Computed values

Calculations on tetragonal Pb₂HfTiO₆ (P4mm, no. 99) with DFT-PBE (remark: doubtful) yield a mean distance between the hafnium site and the 5 closest atoms of 2.039 Å.